First-principles data

Crystal, Symmetry, Theory, Real part of the dielectric constant at a wavelength of 633 nm, Imaginary part of the dielectric function at 633 nm
Hf2MnB2, P4/mbm, DFT (r2SCAN), 13, 19
Mg2Al17, R-3m, DFT (r2SCAN), -45, 24
Mn6Ga2CN, Fm-3m, DFT (r2SCAN), 8.3, 22
TiNi6Al, P4/mmm, DFT (r2SCAN), -14, 41
HfWSi, Pnma, DFT (r2SCAN), 5.9, 21
Sc3Pt2CuIn3, P-62m, DFT (r2SCAN), -0.05, 23
MgIrZnSi, P-6m2, DFT (r2SCAN), 4.9, 12
La2Au2Sb, P4/mbm, r2SCAN+rVV10, -4.9, 19